Q: What does DFT-r2SCAN give for V6ZnSn (Pm-3)?
A: The cell volume per atom is 14.9 Å³ per atom.

Task: estimate the DFT-r2SCAN result for orthorhombic FeMn2P (No. 47).
Answer: cell volume per atom 12.4 Å³ per atom

Task: estimate the DFT-r2SCAN result for monoclinic La3Ca2Ge5 (No. 14).
Answer: cell volume per atom 26.6 Å³ per atom

Task: estimate the DFT-r2SCAN result for monoclinic Co2Mo2Zr3Si2 (No. 11).
Answer: cell volume per atom 15.7 Å³ per atom

Q: What does DFT-r2SCAN give for trigonal La7B (No. 162)?
A: The cell volume per atom is 34.2 Å³ per atom.

Task: estimate the r2SCAN+rVV10 result for orthorhombic Al3NTe3 (No. 20).
Answer: cell volume per atom 26.3 Å³ per atom

Q: What does DFT-r2SCAN give for Mn2Co4RhGa8 (P4/mmm)?
A: The cell volume per atom is 13.5 Å³ per atom.

Q: What does DFT-r2SCAN give for monoclinic ZrB8 (No. 12)?
A: The cell volume per atom is 8.3 Å³ per atom.